{"compound": "RaTaCl₇", "space_group": "No. 149", "method": "PBE", "net magnetic moment [μB/atom]": 0.00}
{"compound": "AgNbS₂", "space_group": "No. 194", "method": "r²SCAN", "net magnetic moment [μB/atom]": 0.00}
{"compound": "Be₅W₂N₆", "space_group": "No. 156", "method": "PBE", "net magnetic moment [μB/atom]": 0.00}
{"compound": "Rb₂ZnO₂", "space_group": "No. 139", "method": "PBE", "net magnetic moment [μB/atom]": 0.00}